r2SCAN predicts that the (Zr(Hf) + F(i)) complex in baddeleyite-type HfO2 (charge -1, atom: O with 2 Hf at 2.06 to 2.12 Å, 1 Zr at 2.10 Å, 1 F at 2.26 Å and 2 O at 2.46 to 2.65 Å, 2.1 Å from the defect) has a ground-state partial charge on oxygen from Bader analysis of -1.27 e and a Δq_Bader(O) relative to the pristine bulk of 0.02 e.
r2SCAN on r2SCAN+rVV10 geometries predicts that a surface O atom (bonded to Si, and to Sn of the adsorbate; 0.3 Å below the adsorbate-free surface's top heavy atom; one of 2 alike) beside the adsorbed product of the step O-H* + O-SnBr3* → (O)2SnBr2* + HBr (earlier: SnBr4 binds at O-H and loses Br as HBr) on amorphous SiO2 with 4.1 OH per nm² (coverage 0.69 per nm²) (remark: one small patch, and a learned potential made the glass; the surface is metastable, as it has a lower form; the product may have lower forms) has an initial-state Bader charge of O (no core hole) of -1.42 e, a Bader atomic charge q(O) in the core-hole final state, hole charge counted of -0.82 e and an initial-state O 1s CLS range over like atoms (max − min) of 0.17 eV.
r2SCAN on r2SCAN+rVV10 geometries gives an O atom (bonded to O, and to O of the surface) of intact adsorbed O3 on ZrO2(-111) (monoclinic, clean surface) (coverage 0.75 per nm²) (remark: less sure, as electrons probably drifted into a level that the hole pulls down) a Bader atomic charge q(O) in the core-hole final state, hole charge counted of 0.05 e and a gain in QTAIM electron population of the adsorbate due to the core hole (exaggerates the charge transfer) of 0.61.
r2SCAN on r2SCAN+rVV10 geometries predicts that a surface O atom (bonded to 3 Zn, and to Al of the adsorbate; 0.1 Å above the adsorbate-free surface's top heavy atom; one of 2 alike) beside the adsorbed product of the step AlMe3 → AlMe2* + Me* on bare wurtzite ZnO(10-10) (coverage 0.75 per nm²) (remark: the product may have lower forms) has an initial-state Bader charge of O (no core hole) of -1.43 e, a Bader atomic charge q(O) in the core-hole final state, hole charge counted of -0.88 e and an initial-state O 1s CLS range over like atoms (max − min) of 0.06 eV.
r2SCAN predicts that the (Ca(Ga) + F(O)) complex in monoclinic Ga2O3 (charge 0, on the O site with 3 Ga at 1.84 to 1.94 Å and the Ga site with 6 O at 1.94 to 2.07 Å, atom: O with 2 Ga at 1.79 to 1.80 Å and 1 Ca at 2.15 Å, 2.1 Å from the defect) has a ground-state partial charge on oxygen from Bader analysis of -1.33 e and a Δq_Bader(O) relative to the pristine bulk of -0.03 e.
r2SCAN on r2SCAN+rVV10 geometries gives a surface O atom (bonded to In, and to Ti of the adsorbate; 0.7 Å above the adsorbate-free surface's top heavy atom) beside the adsorbed product of the step O-H* + Ti(NMe2)4 → O-Ti(NMe2)3* + HNMe2 on bixbyite (Ia-3) In2O3 with a hydroxylated (111) face carrying bridging OH at an areal density of 3.4 nm⁻² (coverage 0.56 per nm²) (remark: the product may have lower forms) an initial-state Bader charge of O (no core hole) of -1.11 e and a Bader atomic charge q(O) in the core-hole final state, hole charge counted of -0.70 e.
r2SCAN on r2SCAN+rVV10 geometries predicts that a surface O atom (bonded to H and 2 La, and to Zr of the adsorbate; donating an H bond to O; 0.1 Å above the adsorbate-free surface's top heavy atom) beside the adsorbed product of the step O-H* + Zr(NEtMe)4 → O-Zr(NEtMe)3* + HNEtMe on hydroxylated (0001) slab of hexagonal La2O3 (OH coverage: 10.0 nm⁻²) (coverage 0.83 per nm²) (remark: one of several forms of this termination; the surface is metastable, as it has a lower form; the product may have lower forms; a little less sure, as it converged slowly) has a Bader atomic charge q(O) in the core-hole final state, hole charge counted of -0.85 e.
r2SCAN on r2SCAN+rVV10 geometries predicts that an O atom (in C2H3O2, which has no bond to the surface; bonded to C; accepting 2 H bonds from N; one of 2 alike) of reacted acetic acid (split into C2H3O2 (with no bond to the surface) and H (on N)) on GaN(10-10) with one NH2 adsorbed at each top-layer Ga site and one H at each top-layer N site (coverage 1.01 per nm²) (remark: other products may be lower) has an initial-state Bader charge of O (no core hole) of -1.28 e, a Bader atomic charge q(O) in the core-hole final state, hole charge counted of -0.73 e, a gain in QTAIM electron population of the adsorbate due to the core hole (exaggerates the charge transfer) of 0.13 and an initial-state O 1s CLS range over like atoms (max − min) of 0.14 eV.
r2SCAN on r2SCAN+rVV10 geometries gives a surface O atom (bonded to H and 2 Al, and to V of the adsorbate; donating 2 H bonds to O; level with the adsorbate-free surface's top heavy atom; one of 2 alike) beside the adsorbed product of the step O-H* + VOCl3 → O-VOCl2* + HCl on hydroxylated α-Al2O3(0001) slab carrying 15.3 bridging OH groups per square nanometer of surface (coverage 0.73 per nm²) (remark: the product may have lower forms) an initial-state Bader charge of O (no core hole) of -1.50 e, a Bader atomic charge q(O) in the core-hole final state, hole charge counted of -0.93 e and an initial-state O 1s CLS range over like atoms (max − min) of 0.34 eV.